crystal  system  functional  average adsorption energy per adsorbate at a coverage of 0.8 nm⁻² (negative if bound) [eV]  average adsorption energy per adsorbate at a coverage of 1.6 nm⁻² (negative if bound) [eV]  average adsorption energy per adsorbate at a coverage of 2.3 nm⁻² (negative if bound) [eV]  average adsorption energy per adsorbate at a coverage of 3.1 nm⁻² (negative if bound) [eV]
an adlayer of N(CH3)3 on Pt(111)  1.29 nm² cell  r2SCAN+rVV10//rev-vdW-DF2  -1.71  -1.55  -1.43  -1.20